According to r2SCAN+rVV10, the 197Au nuclear gamma resonance (NGR) spectrum of Sr₂AgAuSb₂ [P-6m2, #187] has a quadrupole splitting (Au) of 4.03 mm/s, a field gradient Vzz (Au) of 38.0 ×10²¹ V/m² and a field gradient's asymmetry (Au) of 0.00.